{"formula": "SrLaCu2As2", "sg": "P-3m1", "xc": "r2SCAN", "c-axis resistivity scaling figure of merit (ρ0λ) [10⁻¹⁶ Ω m²]": 256.4}